Relaxed structures from a DFT study of the reaction O-Sc(C5H5)2* + H2O → O-Sc(C5H5)(OH)* + CpH (co-reactant's ligand exchange; following O-H* + ScCp3 → O-Sc(C5H5)2* + CpH; the grafted Sc is bonded to one O and one OH of the surface) on α-cristobalite SiO2(101) with 4.9 single silanols per nm²

They can include metastable forms, forms that only their symmetry keeps from distorting, and reference structures, such as a clean host or a free molecule. Many lattices were held, and may come from another functional. Learned potentials proposed many of the starting structures, and made any amorphous part.

A slab (10 C, 25 H, 64 O, 1 Sc and 32 Si atoms), relaxed in r2SCAN+rVV10 with the first 40 atoms held:
132
Lattice="12.8567 0 0 -2.0524 12.6918 0 0 0 25" pbc="T T F"
H 7.08 2.814 6
H 3.353 5.987 6
H -0.375 9.16 6
H 8.755 12.333 6
H 1.73 0.184 6.474
H 10.859 3.357 6.474
H 7.132 6.53 6.474
H 3.405 9.703 6.474
O 5.86 1.102 7.332
O 2.133 4.275 7.332
O 11.262 7.448 7.332
O 7.535 10.621 7.332
Si 6.589 2.542 7.355
Si 2.862 5.715 7.355
Si -0.866 8.888 7.355
Si 8.264 12.061 7.355
Si 2.254 0.295 7.843
O 9.267 0.518 7.774
Si 11.383 3.467 7.843
O 5.539 3.691 7.774
Si 7.656 6.64 7.843
O 1.812 6.864 7.774
Si 3.929 9.813 7.843
O 10.941 10.037 7.774
O 0 2.816 7.898
O 9.129 5.989 7.898
O 5.402 9.162 7.898
O 1.675 12.335 7.898
Si 5.232 0.017 8.345
O 2.383 1.84 8.29
Si 1.505 3.19 8.345
O 11.512 5.013 8.29
Si 10.634 6.363 8.345
O 7.785 8.186 8.29
Si 6.907 9.536 8.345
O 4.058 11.358 8.29
O 7.806 2.577 8.414
O 4.078 5.75 8.414
O 0.351 8.923 8.414
O 9.481 12.096 8.414
Si 9.104 1.721 8.852
O 10.406 2.675 8.865
Si 5.373 4.887 8.869
O 6.679 5.843 8.866
Si 1.651 8.068 8.855
O 2.956 9.02 8.866
Si 10.788 11.238 8.856
O -0.775 12.201 8.863
O 5.224 0.666 9.815
O 1.535 3.88 9.796
O 10.622 6.987 9.835
O 6.961 10.163 9.823
O 8.891 1.15 10.35
O 5.156 4.338 10.379
O 1.442 7.548 10.373
O 10.67 10.651 10.364
O -0.053 2.292 11.125
Si 0.805 3.67 11.212
O 5.431 8.527 11.226
Si 6.225 9.942 11.231
Si 4.521 0.49 11.25
O 9.061 5.419 11.282
Si 9.915 6.799 11.271
O 1.655 11.773 11.286
O 3.529 1.715 11.541
O -0.186 4.914 11.504
O 5.207 11.177 11.457
O 8.958 8.068 11.575
Si 9.316 1.398 11.894
Si 5.534 4.535 11.949
Si 1.855 7.787 11.922
Si 11.028 10.984 11.912
O -1.751 12.576 12.145
O 10.8 0.847 12.179
O 7.018 3.964 12.236
O 3.327 7.206 12.21
O 5.714 0.462 12.346
Si 12.346 1.269 12.301
O 9.382 2.969 12.251
O 5.644 6.11 12.32
O 1.95 9.356 12.314
O 1.924 3.645 12.367
Si 8.568 4.355 12.416
O 11.06 6.798 12.418
Si 4.89 7.529 12.397
O 7.341 9.994 12.402
O -0.376 10.457 12.401
Si 1.198 10.772 12.474
Si 4.966 12.251 12.644
Si -0.445 5.953 12.72
Si 8.699 9.173 12.735
O 8.28 0.555 12.82
Si 3.199 2.716 12.796
O 0.784 7.003 12.847
O 9.928 10.224 12.825
O 4.479 3.741 12.89
O -0.191 1.995 13.726
O 5.162 8.278 13.827
O 8.848 5.012 13.881
O 1.672 11.466 13.913
H 0.754 1.946 13.987
H 2.645 11.394 14.035
O 4.582 11.398 13.989
O 2.772 1.872 14.077
H -0.431 4.225 14.146
O -0.743 5.14 14.098
H 4.911 10.488 14.05
H 9.763 4.957 14.193
H 6.07 8.22 14.161
O 8.373 8.437 14.151
H 8.795 7.59 14.332
H -1.768 12.301 14.526
H 6.085 1.307 14.593
C 5.558 1.265 15.533
H -0.268 10.312 15.5
C -1.235 12.313 15.461
Sc 3.167 0.528 15.573
H 4.686 3.302 15.636
C -0.459 11.259 15.985
C 4.837 2.335 16.095
H 0.299 1.619 16.304
H 3.909 11.898 16.299
C 5.483 0.166 16.431
C 0.823 0.678 16.402
C 0.034 11.658 17.243
C 4.299 1.903 17.326
C 1.606 0.272 17.504
C 4.721 0.57 17.543
H 0.663 11.068 17.893
H 3.692 2.497 17.996
H 1.798 0.853 18.395
H 2.434 12.655 18.405

A slab (10 C, 25 H, 64 O, 1 Sc and 32 Si atoms), relaxed in r2SCAN+rVV10 with the first 40 atoms held:
132
Lattice="12.8567 0 0 -2.0524 12.6918 0 0 0 25" pbc="T T F"
H 7.08 2.814 6
H 3.353 5.987 6
H -0.375 9.16 6
H 8.755 12.333 6
H 1.73 0.184 6.474
H 10.859 3.357 6.474
H 7.132 6.53 6.474
H 3.405 9.703 6.474
O 5.86 1.102 7.332
O 2.133 4.275 7.332
O 11.262 7.448 7.332
O 7.535 10.621 7.332
Si 6.589 2.542 7.355
Si 2.862 5.715 7.355
Si -0.866 8.888 7.355
Si 8.264 12.061 7.355
Si 2.254 0.295 7.843
O 9.267 0.518 7.774
Si 11.383 3.467 7.843
O 5.539 3.691 7.774
Si 7.656 6.64 7.843
O 1.812 6.864 7.774
Si 3.929 9.813 7.843
O 10.941 10.037 7.774
O 0 2.816 7.898
O 9.129 5.989 7.898
O 5.402 9.162 7.898
O 1.675 12.335 7.898
Si 5.232 0.017 8.345
O 2.383 1.84 8.29
Si 1.505 3.19 8.345
O 11.512 5.013 8.29
Si 10.634 6.363 8.345
O 7.785 8.186 8.29
Si 6.907 9.536 8.345
O 4.058 11.358 8.29
O 7.806 2.577 8.414
O 4.078 5.75 8.414
O 0.351 8.923 8.414
O 9.481 12.096 8.414
Si 1.652 8.065 8.85
Si 9.105 1.716 8.861
O 10.407 2.674 8.869
Si 5.379 4.893 8.851
O 6.682 5.848 8.867
O 2.954 9.022 8.864
Si 10.783 11.236 8.859
O -0.777 12.2 8.863
O 5.185 0.653 9.842
O 1.483 3.872 9.796
O 10.649 6.999 9.827
O 6.98 10.22 9.797
O 1.481 7.465 10.339
O 8.908 1.144 10.367
O 5.195 4.323 10.355
O 10.624 10.653 10.359
O 5.478 8.528 11.102
O 0.039 2.217 11.248
Si 0.799 3.648 11.23
Si 6.263 9.943 11.201
Si 4.539 0.448 11.317
O 9.222 5.338 11.279
Si 9.981 6.772 11.273
O 1.647 11.767 11.333
O 5.215 11.128 11.511
O -0.223 4.853 11.567
O 8.949 7.978 11.585
O 3.6 1.704 11.732
Si 9.367 1.328 11.914
Si 5.671 4.582 11.882
Si 1.939 7.745 11.868
Si 11.078 10.887 11.904
O 10.853 0.759 12.166
O 7.125 3.955 12.171
O 5.817 6.157 12.204
O 3.429 7.165 12.154
O 2.034 9.311 12.19
O -0.334 10.276 12.243
O -1.683 12.467 12.231
O 9.45 2.89 12.314
O 1.996 3.738 12.302
Si 4.989 7.533 12.29
O 5.763 0.415 12.392
Si 12.403 1.153 12.381
Si 8.679 4.303 12.414
O 11.138 6.845 12.405
O 7.389 9.967 12.36
Si 1.224 10.693 12.502
Si -0.395 5.971 12.733
Si 8.721 9.116 12.719
Si 4.996 12.195 12.702
Si 3.298 2.913 12.772
O 0.897 6.942 12.818
O 9.978 10.119 12.826
O 8.334 0.479 12.851
O 4.597 3.874 12.862
O 5.329 8.299 13.699
O -0.206 1.823 13.844
O 8.917 4.988 13.874
O 1.593 11.27 13.93
H 6.253 8.222 13.995
H 4.991 10.354 13.975
H 0.717 1.86 14.142
O 8.333 8.397 14.135
O 4.685 11.278 14.062
O 2.805 2.42 14.237
H 9.831 4.961 14.197
O -0.743 5.254 14.154
H 8.735 7.541 14.326
H -0.27 4.446 14.382
H 3.077 8.178 14.416
H 5.088 1.296 14.506
H 3.448 2.218 14.927
H 0.637 8.848 15.284
C 2.846 8.643 15.357
C 5.048 0.901 15.51
Sc 2.798 11.141 15.526
C 1.564 8.974 15.827
H 7.212 0.629 15.938
H 2.862 0.646 15.964
C 6.184 0.518 16.255
C 3.896 0.556 16.269
H 4.86 8.853 16.299
C 3.79 9.003 16.354
C 1.705 9.551 17.11
C 3.081 9.546 17.443
C 3.695 12.626 17.457
C 2.282 12.657 17.472
H 0.899 9.908 17.736
H 4.332 12.228 18.234
H 1.646 12.288 18.263
H 3.511 9.91 18.365

A slab (10 C, 25 H, 64 O, 1 Sc and 32 Si atoms), relaxed in r2SCAN+rVV10 with the first 40 atoms held:
132
Lattice="12.8567 0 0 -2.0524 12.6918 0 0 0 25" pbc="T T F"
H 7.08 2.814 6
H 3.353 5.987 6
H -0.375 9.16 6
H 8.755 12.333 6
H 1.73 0.184 6.474
H 10.859 3.357 6.474
H 7.132 6.53 6.474
H 3.405 9.703 6.474
O 5.86 1.102 7.332
O 2.133 4.275 7.332
O 11.262 7.448 7.332
O 7.535 10.621 7.332
Si 6.589 2.542 7.355
Si 2.862 5.715 7.355
Si -0.866 8.888 7.355
Si 8.264 12.061 7.355
Si 2.254 0.294 7.843
O 9.266 0.518 7.774
Si 11.383 3.467 7.843
O 5.539 3.691 7.774
Si 7.656 6.64 7.843
O 1.812 6.864 7.774
Si 3.929 9.813 7.843
O 10.942 10.037 7.774
O 0 2.816 7.898
O 9.129 5.989 7.898
O 5.402 9.162 7.898
O 1.675 12.335 7.898
Si 5.232 0.017 8.345
O 2.383 1.84 8.29
Si 1.505 3.19 8.345
O 11.512 5.013 8.29
Si 10.634 6.363 8.345
O 7.785 8.186 8.29
Si 6.907 9.536 8.345
O 4.058 11.358 8.29
O 7.806 2.577 8.414
O 4.078 5.75 8.414
O 0.351 8.923 8.414
O 9.48 12.096 8.414
Si 9.103 1.716 8.86
O 10.406 2.673 8.868
Si 5.376 4.891 8.86
O 6.681 5.845 8.867
Si 1.653 8.071 8.858
O 2.959 9.019 8.863
Si 10.784 11.237 8.858
O -0.778 12.201 8.862
O 5.268 0.654 9.82
O 1.493 3.855 9.811
O 10.629 6.987 9.834
O 6.955 10.2 9.808
O 8.895 1.145 10.364
O 5.172 4.337 10.369
O 1.464 7.557 10.38
O 10.625 10.656 10.359
Si 4.537 0.448 11.238
O -0.055 2.275 11.241
Si 0.779 3.666 11.24
O 5.466 8.512 11.161
Si 6.234 9.941 11.215
O 1.639 11.768 11.24
O 9.136 5.372 11.292
Si 9.935 6.786 11.273
O 3.572 1.72 11.482
O 5.181 11.133 11.501
O -0.189 4.918 11.554
O 8.932 8.021 11.571
Si 9.315 1.352 11.917
Si 5.581 4.552 11.925
Si 1.879 7.844 11.924
Si 11.044 10.936 11.905
O 10.796 0.792 12.206
O 7.054 3.973 12.224
O 3.357 7.252 12.223
O -1.736 12.523 12.191
O 9.385 2.919 12.3
O 5.673 6.122 12.297
O 1.978 9.402 12.314
O -0.36 10.371 12.29
O 5.707 0.436 12.371
Si 12.345 1.2 12.379
O 1.949 3.674 12.357
Si 8.61 4.329 12.43
O 11.081 6.839 12.415
Si 4.928 7.546 12.357
O 7.36 9.992 12.374
Si 1.191 10.822 12.51
Si 3.244 2.761 12.676
Si -0.425 6.004 12.739
Si 8.7 9.147 12.718
Si 4.942 12.213 12.679
O 8.272 0.503 12.842
O 0.819 7.031 12.846
O 9.948 10.163 12.823
O 4.515 3.756 12.857
O -0.222 1.857 13.841
O 5.275 8.322 13.761
O 8.875 5 13.891
O 1.546 11.607 13.857
H 3.122 0.986 14.046
O 2.793 1.903 13.984
H 4.873 10.357 13.954
O 4.609 11.296 14.031
H 0.714 1.833 14.104
O -0.755 5.243 14.141
H 6.202 8.265 14.051
O 8.328 8.418 14.132
H 9.792 4.971 14.203
H -0.328 4.396 14.313
H 8.739 7.567 14.325
H 3.004 8.425 14.469
H 5.265 1.838 14.634
H 0.533 9.239 15.119
C 2.718 8.93 15.375
C 5.314 1.247 15.535
Sc 2.802 11.438 15.497
H 7.464 0.684 15.61
C 1.422 9.341 15.728
C 6.481 0.656 16.061
H 3.231 1.327 16.337
C 4.25 0.98 16.434
C 3.595 9.267 16.439
H 4.657 9.061 16.475
C 1.489 9.952 17.001
C 6.147 0.014 17.27
C 4.769 0.225 17.507
C 2.829 9.875 17.451
H 0.658 10.379 17.548
H 4.776 12.155 17.904
H 3.202 10.242 18.396
H 2.156 12.565 18.361

A slab (10 C, 25 H, 64 O, 1 Sc and 32 Si atoms), relaxed in r2SCAN+rVV10 with the first 40 atoms held:
132
Lattice="12.8567 0 0 -2.0524 12.6918 0 0 0 25" pbc="T T F"
H 7.08 2.814 6
H 3.353 5.987 6
H -0.375 9.16 6
H 8.755 12.333 6
H 1.73 0.184 6.474
H 10.859 3.357 6.474
H 7.132 6.53 6.474
H 3.405 9.703 6.474
O 5.86 1.102 7.332
O 2.133 4.275 7.332
O 11.262 7.448 7.332
O 7.535 10.621 7.332
Si 6.589 2.542 7.355
Si 2.862 5.715 7.355
Si -0.866 8.888 7.355
Si 8.264 12.061 7.355
Si 2.254 0.295 7.843
O 9.267 0.518 7.774
Si 11.383 3.467 7.843
O 5.539 3.691 7.774
Si 7.656 6.64 7.843
O 1.812 6.864 7.774
Si 3.929 9.813 7.843
O 10.941 10.037 7.774
O 0 2.816 7.898
O 9.129 5.989 7.898
O 5.402 9.162 7.898
O 1.675 12.335 7.898
Si 5.232 0.017 8.345
O 2.383 1.84 8.29
Si 1.505 3.19 8.345
O 11.512 5.013 8.29
Si 10.634 6.363 8.345
O 7.785 8.186 8.29
Si 6.907 9.536 8.345
O 4.058 11.358 8.29
O 7.806 2.577 8.414
O 4.078 5.75 8.414
O 0.351 8.923 8.414
O 9.481 12.096 8.414
Si 9.103 1.716 8.859
O 10.406 2.673 8.867
Si 5.377 4.891 8.859
O 6.681 5.845 8.867
Si 1.653 8.071 8.858
O 2.96 9.019 8.863
Si 10.784 11.237 8.857
O -0.778 12.2 8.862
O 5.267 0.652 9.821
O 1.493 3.854 9.811
O 10.63 6.989 9.833
O 6.952 10.202 9.807
O 8.895 1.146 10.363
O 5.169 4.334 10.366
O 1.466 7.556 10.38
O 10.625 10.656 10.359
Si 4.536 0.448 11.24
O -0.05 2.273 11.243
Si 0.781 3.665 11.24
O 5.465 8.513 11.159
Si 6.232 9.942 11.215
O 1.638 11.767 11.246
O 9.141 5.37 11.287
Si 9.937 6.786 11.271
O 3.57 1.72 11.481
O 5.179 11.133 11.507
O -0.188 4.917 11.554
O 8.931 8.017 11.572
Si 9.316 1.353 11.917
Si 5.583 4.55 11.92
Si 1.881 7.844 11.924
Si 11.043 10.933 11.906
O 10.796 0.792 12.205
O 7.056 3.972 12.214
O 3.359 7.253 12.223
O -1.737 12.52 12.195
O 9.387 2.919 12.3
O 5.675 6.12 12.29
O 1.978 9.402 12.314
O -0.361 10.368 12.29
O 5.704 0.438 12.374
Si 12.346 1.199 12.38
O 1.952 3.677 12.357
Si 8.611 4.329 12.425
O 11.084 6.839 12.414
Si 4.932 7.545 12.354
O 7.36 9.992 12.372
Si 1.19 10.819 12.513
Si 3.246 2.762 12.675
Si -0.424 6.003 12.739
Si 8.698 9.144 12.718
Si 4.94 12.217 12.682
O 8.271 0.506 12.842
O 0.821 7.03 12.846
O 9.947 10.16 12.824
O 4.519 3.755 12.856
O -0.223 1.856 13.843
O 5.284 8.317 13.758
O 8.87 5.005 13.885
O 1.542 11.6 13.863
H 3.125 0.989 14.049
O 2.796 1.906 13.985
H 6.213 8.259 14.044
H 4.882 10.37 13.968
O 4.607 11.306 14.038
H 0.714 1.833 14.105
O -0.755 5.241 14.14
O 8.322 8.416 14.131
H 9.785 4.972 14.202
H -0.333 4.391 14.309
H 8.73 7.563 14.323
H 3.029 8.42 14.452
H 5.261 1.814 14.671
H 0.548 9.203 15.101
C 2.735 8.911 15.362
Sc 2.786 11.419 15.509
C 5.29 1.221 15.573
H 7.438 0.651 15.692
C 1.433 9.305 15.716
C 6.445 0.626 16.123
H 3.191 1.3 16.329
C 4.207 0.952 16.447
C 3.605 9.245 16.433
H 4.669 9.047 16.471
C 1.49 9.899 16.997
C 4.032 12.674 17.323
C 4.701 0.192 17.528
C 2.829 9.831 17.45
H 0.653 10.309 17.547
H 4.699 12.123 17.97
H 3.193 10.188 18.402
H 2.067 12.529 18.368

A slab (10 C, 27 H, 65 O, 1 Sc and 32 Si atoms), relaxed in r2SCAN+rVV10 with the first 40 atoms held:
135
Lattice="12.8567 0 0 -2.0524 12.6918 0 0 0 25" pbc="T T F"
H 7.08 2.814 6
H 3.353 5.987 6
H -0.375 9.16 6
H 8.755 12.333 6
H 1.73 0.184 6.474
H 10.859 3.357 6.474
H 7.132 6.53 6.474
H 3.405 9.703 6.474
O 5.86 1.102 7.332
O 2.133 4.275 7.332
O 11.262 7.448 7.332
O 7.535 10.621 7.332
Si 6.589 2.542 7.355
Si 2.862 5.715 7.355
Si -0.866 8.888 7.355
Si 8.264 12.061 7.355
Si 2.254 0.294 7.843
O 9.266 0.518 7.774
Si 11.383 3.467 7.843
O 5.539 3.691 7.774
Si 7.656 6.64 7.843
O 1.812 6.864 7.774
Si 3.929 9.813 7.843
O 10.942 10.037 7.774
O 0 2.816 7.898
O 9.129 5.989 7.898
O 5.402 9.162 7.898
O 1.675 12.335 7.898
Si 5.232 0.017 8.345
O 2.383 1.84 8.29
Si 1.505 3.19 8.345
O 11.512 5.013 8.29
Si 10.634 6.363 8.345
O 7.785 8.186 8.29
Si 6.907 9.536 8.345
O 4.058 11.358 8.29
O 7.806 2.577 8.414
O 4.078 5.75 8.414
O 0.351 8.923 8.414
O 9.48 12.096 8.414
Si 9.11 1.722 8.843
O 10.409 2.68 8.867
Si 5.378 4.891 8.856
O 6.679 5.85 8.868
Si 1.649 8.069 8.854
O 2.959 9.015 8.868
Si 10.778 11.238 8.851
O -0.772 12.19 8.868
O 5.279 0.6 9.849
O 1.544 3.859 9.808
O 10.652 7.011 9.824
O 6.898 10.157 9.841
O 8.948 1.13 10.336
O 10.539 10.673 10.344
O 5.196 4.3 10.352
O 1.428 7.521 10.356
O 0.146 2.131 11.186
Si 0.88 3.574 11.243
O 9.147 5.394 11.238
Si 4.62 0.358 11.302
Si 9.982 6.78 11.269
Si 6.278 9.946 11.314
O 5.496 8.529 11.361
O 1.811 11.632 11.354
O 3.6 1.587 11.567
O -0.187 4.733 11.588
O 9.001 8.01 11.626
O 5.274 11.164 11.677
Si 9.47 1.403 11.843
Si 5.67 4.49 11.892
Si 1.907 7.69 11.893
Si -1.756 10.858 11.853
O -0.303 10.195 11.983
O 10.925 0.771 12.118
O 7.149 3.893 12.143
O 3.384 7.056 12.069
O 9.582 2.976 12.169
O -1.613 12.42 12.247
Si 12.483 1.115 12.345
O 5.767 6.06 12.267
O 5.784 0.432 12.438
O 2.05 3.607 12.36
Si 8.691 4.312 12.361
O 11.147 6.749 12.394
Si 4.914 7.421 12.393
O 2.02 9.218 12.39
O 7.465 9.995 12.412
Si 1.188 10.626 12.493
Si 3.347 2.701 12.713
Si -0.402 5.857 12.738
O 8.413 0.665 12.82
O 4.626 3.688 12.839
O 0.887 6.826 12.81
Si 8.784 9.133 12.775
Si 5.104 12.348 12.768
O 10.068 10.11 12.857
O -0.134 1.826 13.795
O 8.928 4.931 13.845
O 5 7.994 13.923
O 1.241 11.294 13.933
H -0.449 8.79 14.023
H 0.791 1.818 14.094
O 2.948 1.932 14.093
O -0.757 5.123 14.148
H 3.216 1.001 14.172
H 9.846 4.933 14.155
O 8.43 8.458 14.212
H -0.425 4.224 14.267
H 5.888 8.094 14.292
O 5.006 11.722 14.284
H 8.979 7.731 14.523
H 5.777 11.898 14.831
H 3.637 9.016 14.883
H 3.981 10.517 14.99
H 1.644 7.515 15.125
C -0.163 8.808 15.065
O 3.4 9.822 15.37
H 4.957 0.735 15.511
C 0.938 8.149 15.644
Sc 1.409 10.615 15.858
H 11.144 10.14 15.957
C -0.83 9.527 16.087
H 2.353 0.91 16.22
C 4.471 0.207 16.32
C 3.104 0.286 16.682
C 0.949 8.444 17.03
H 4.085 11.706 17.189
C 3.044 11.998 17.206
C -0.155 9.274 17.304
H 1.673 8.085 17.749
C 0.843 12.13 17.789
C 2.074 11.514 18.11
H -0.427 9.663 18.274
H -0.097 11.991 18.303
H 2.244 10.802 18.906

A slab (10 C, 27 H, 65 O, 1 Sc and 32 Si atoms), relaxed in r2SCAN+rVV10 with the first 40 atoms held:
135
Lattice="12.8567 0 0 -2.0524 12.6918 0 0 0 25" pbc="T T F"
H 7.08 2.814 6
H 3.353 5.987 6
H -0.375 9.16 6
H 8.755 12.333 6
H 1.73 0.184 6.474
H 10.859 3.357 6.474
H 7.132 6.53 6.474
H 3.405 9.703 6.474
O 5.86 1.102 7.332
O 2.133 4.275 7.332
O 11.262 7.448 7.332
O 7.535 10.621 7.332
Si 6.589 2.542 7.355
Si 2.862 5.715 7.355
Si -0.866 8.888 7.355
Si 8.264 12.061 7.355
Si 2.254 0.294 7.843
O 9.266 0.518 7.774
Si 11.383 3.467 7.843
O 5.539 3.691 7.774
Si 7.656 6.64 7.843
O 1.812 6.864 7.774
Si 3.929 9.813 7.843
O 10.942 10.037 7.774
O 0 2.816 7.898
O 9.129 5.989 7.898
O 5.402 9.162 7.898
O 1.675 12.335 7.898
Si 5.232 0.017 8.345
O 2.383 1.84 8.29
Si 1.505 3.19 8.345
O 11.512 5.013 8.29
Si 10.634 6.363 8.345
O 7.785 8.186 8.29
Si 6.907 9.536 8.345
O 4.058 11.358 8.29
O 7.806 2.577 8.414
O 4.078 5.75 8.414
O 0.351 8.923 8.414
O 9.48 12.096 8.414
Si 9.109 1.721 8.848
O 10.409 2.68 8.863
Si 5.377 4.89 8.852
O 6.678 5.848 8.865
Si 1.652 8.068 8.856
O 2.957 9.018 8.865
Si 10.776 11.238 8.854
O -0.773 12.188 8.866
O 5.284 0.606 9.843
O 1.54 3.848 9.814
O 10.667 7.016 9.818
O 6.882 10.165 9.835
O 8.938 1.15 10.344
O 5.187 4.289 10.342
O 1.462 7.518 10.364
O 10.528 10.683 10.351
O 0.112 2.136 11.195
Si 0.861 3.572 11.242
O 9.137 5.395 11.202
Si 9.971 6.783 11.247
Si 4.623 0.383 11.294
Si 6.248 9.985 11.309
O 1.764 11.676 11.339
O 5.447 8.572 11.357
O 3.598 1.622 11.531
O -0.191 4.75 11.573
O 8.982 8.01 11.58
O 5.27 11.213 11.67
Si 9.415 1.418 11.868
Si 5.653 4.514 11.877
Si 1.901 7.716 11.912
Si 11.052 10.865 11.872
O -0.343 10.221 12.018
O 10.878 0.791 12.14
O 7.13 3.92 12.145
O 9.558 2.997 12.19
O 5.754 6.089 12.209
O 3.373 7.102 12.175
Si 8.673 4.336 12.345
O -1.672 12.427 12.28
O 5.752 0.445 12.45
Si 12.432 1.13 12.357
O 2.023 3.598 12.371
O 11.122 6.75 12.387
Si 4.924 7.458 12.411
O 1.981 9.256 12.374
O 7.448 9.995 12.394
Si 1.158 10.661 12.465
Si 3.346 2.717 12.69
Si -0.418 5.87 12.724
Si 8.745 9.108 12.749
O 8.346 0.714 12.832
O 4.602 3.729 12.834
O 0.854 6.861 12.812
Si 5.074 12.34 12.838
O 10.031 10.086 12.865
O -0.171 1.86 13.802
O 8.91 5.019 13.811
O 5.132 7.986 13.943
O 1.221 11.327 13.921
H 3.161 0.945 14.019
H 0.755 1.857 14.089
O 3.003 1.903 14.071
H 9.823 4.987 14.134
O -0.757 5.124 14.134
O 8.388 8.352 14.149
H -0.47 4.205 14.217
H 6.042 8.181 14.21
H -0.472 8.74 14.22
H 8.712 7.449 14.258
O 5.02 11.751 14.32
H 4.411 10.996 14.601
H 3.906 9.087 14.895
H 1.685 7.396 15.111
H 5.084 0.212 15.207
C -0.065 8.773 15.222
O 3.477 9.9 15.2
C 1.071 8.069 15.692
Sc 1.684 10.449 15.664
H 2.687 1.063 16.221
H -1.431 10.203 16.24
C 4.868 0.389 16.272
C -0.568 9.551 16.288
H 5.325 1.375 16.455
C 3.424 0.407 16.66
C 1.264 8.405 17.049
H 4.446 11.746 17.13
C 3.411 12.053 17.178
C 0.249 9.315 17.419
H 2.059 8.038 17.684
C 1.184 12.25 17.699
C 2.452 11.589 18.017
H 0.255 12.095 18.231
H 0.104 9.733 18.406
H 2.586 10.853 18.8

A slab (10 C, 27 H, 65 O, 1 Sc and 32 Si atoms), relaxed in r2SCAN+rVV10 with the first 40 atoms held:
135
Lattice="12.8567 0 0 -2.0524 12.6918 0 0 0 25" pbc="T T F"
H 7.08 2.814 6
H 3.353 5.987 6
H -0.375 9.16 6
H 8.755 12.333 6
H 1.73 0.184 6.474
H 10.859 3.357 6.474
H 7.132 6.53 6.474
H 3.405 9.703 6.474
O 5.86 1.102 7.332
O 2.133 4.275 7.332
O 11.262 7.448 7.332
O 7.535 10.621 7.332
Si 6.589 2.542 7.355
Si 2.862 5.715 7.355
Si -0.866 8.888 7.355
Si 8.264 12.061 7.355
Si 2.254 0.295 7.843
O 9.267 0.518 7.774
Si 11.383 3.467 7.843
O 5.539 3.691 7.774
Si 7.656 6.64 7.843
O 1.812 6.864 7.774
Si 3.929 9.813 7.843
O 10.941 10.037 7.774
O 0 2.816 7.898
O 9.129 5.989 7.898
O 5.402 9.162 7.898
O 1.675 12.335 7.898
Si 5.232 0.017 8.345
O 2.383 1.84 8.29
Si 1.505 3.19 8.345
O 11.512 5.013 8.29
Si 10.634 6.363 8.345
O 7.785 8.186 8.29
Si 6.907 9.536 8.345
O 4.058 11.358 8.29
O 7.806 2.577 8.414
O 4.078 5.75 8.414
O 0.351 8.923 8.414
O 9.481 12.096 8.414
Si 9.102 1.72 8.846
Si 5.382 4.896 8.846
O 10.411 2.669 8.868
O 6.683 5.852 8.864
Si 1.65 8.062 8.855
O 2.953 9.019 8.865
Si 10.777 11.238 8.852
O -0.774 12.192 8.868
O 1.555 3.803 9.84
O 10.685 7.018 9.815
O 6.937 10.198 9.817
O 5.219 0.609 9.852
O 8.863 1.152 10.338
O 5.225 4.322 10.347
O 1.465 7.445 10.337
O 10.541 10.677 10.347
O 9.31 5.284 11.204
O 5.487 8.511 11.183
Si 4.62 0.39 11.339
O 0.154 2.114 11.275
Si 0.919 3.541 11.294
Si 10.043 6.728 11.259
Si 6.285 9.918 11.26
O 1.771 11.688 11.422
O -0.122 4.729 11.631
O 8.984 7.89 11.615
O 3.644 1.633 11.697
O 5.269 11.109 11.653
Si 9.427 1.325 11.842
O 10.89 0.655 11.944
Si 5.754 4.558 11.859
Si 1.97 7.661 11.864
Si 11.085 10.811 11.867
O -0.309 10.168 11.985
O 7.218 3.925 12.097
O 3.452 7.043 12.081
O 5.878 6.126 12.225
O 2.083 9.217 12.228
Si 12.401 1.056 12.337
O 9.588 2.878 12.261
Si 4.985 7.469 12.324
O -1.671 12.366 12.334
O 5.839 0.453 12.409
O 2.073 3.576 12.435
Si 8.77 4.268 12.352
O 11.212 6.761 12.377
O 7.456 9.9 12.376
Si 1.2 10.565 12.472
Si 8.765 9.029 12.748
O 8.423 0.553 12.845
Si 3.453 2.804 12.794
O 4.706 3.812 12.83
Si -0.339 5.881 12.75
O 0.947 6.854 12.836
O 10.047 10.012 12.83
Si 5.09 12.265 12.771
O 12.503 1.816 13.782
O 8.992 4.972 13.808
O 5.173 8.184 13.779
O 1.281 11.03 13.972
H 9.901 4.95 14.143
O -0.709 5.178 14.177
H 6.067 8.168 14.151
O 8.424 8.321 14.176
O 4.864 11.601 14.249
O 3.35 2.197 14.311
H -0.366 4.287 14.317
H 8.724 7.411 14.292
H 4.742 10.642 14.265
H 1.572 0.383 14.482
H 12.541 1.252 14.569
H 2.458 2.103 14.659
H 3.059 8.791 14.866
H 11.104 10.799 14.962
H 4.395 0.795 15.21
H 3.476 12.412 15.259
C -0.642 12.667 15.468
O 4.753 0.062 15.748
C -1.264 11.417 15.703
C 2.697 9.097 15.837
H 0.762 8.002 15.998
Sc 1.212 11.109 15.957
C 1.479 8.688 16.432
H 4.277 10.495 16.564
C 1.966 0.427 16.69
C 3.33 9.995 16.719
H 2.537 1.333 16.852
C -1.095 11.103 17.066
H -1.466 10.213 17.554
C 1.383 9.312 17.698
C -0.364 12.147 17.676
C 2.512 10.136 17.868
H 0.575 9.193 18.405
H 2.725 10.76 18.726
H -0.069 12.196 18.715
